compound & space group & method & result \\
\hline
orthorhombic SrLaSn₈ & Amm2 & PBE & cell volume per atom 29.5 Å^3/atom \\
orthorhombic HfTaNbC₃ & Imm2 & MS2 & DOS near E_F (about ±0.4 eV) 0.281 states/eV per atom \\